Computed values

compound	case	method	remark	activation barrier relative to the start of the reaction pathway [eV]	apparent activation energy (TS relative to the separated reactants) [eV]	reverse barrier height with respect to the products in their adsorbed state [eV]	overall activation energy, largest rise from any state to a later one, with desorption included [eV]
non-crystalline SiO₂ with 4.1 surface OH per nm²	reaction O-H* + SiMe3(NMe2) → O-SiMe3* + HNMe2 (first ligand exchange), slab model with a 1.45 nm² lateral cell	rev-vdW-DF2//r2SCAN+rVV10	r2SCAN+rVV10 missed its lab check on barriers; a barrierless path may exist; a higher saddle may lie on the way; one patch of a glass that a learned potential made; the saddle covers only a later part of the step	0.81	-0.59	0.80	0.81